Calculated properties

At the r2SCAN-D4 on a saddle from the learned potential OrbMol-v2 level, the gas-phase oxidative addition of PH₃ to Ru(tmm)(CO)₂ to give RuH(PH₂)(tmm)(CO)₂ (tmm: trimethylenemethane) (remark: not checked against measurements; DFT didn't confirm this saddle) shows a triplet-path TS energy relative to the isolated reactants (electronic, no ZPE) of 77.7 kJ/mol.